PBE+D3(BJ) gives W4As3Te2I3 [Pm] an average interlayer distance d of 13.26 angstrom.

r²SCAN+D3(BJ) predicts that GaIn5Se6 [Cm] has an average interlayer distance d of 8.388 angstrom.